DFT results

| Crystal | Symmetry | System | Method | Result |
|---|---|---|---|---|
| ordered In0.5Al0.5P | I-42d | +3% biaxial strain in (001), no Poisson relaxation | r2SCAN | strain energy 21.39 meV per atom; average in-plane stress (σxx + σyy)/2 (tensile > 0) 4.675 GPa |
| B3PAsSb | P3m1 | - | PBEsol+D3(BJ) | hole eff. mass (directional harmonic avg.) 0.265 m_e |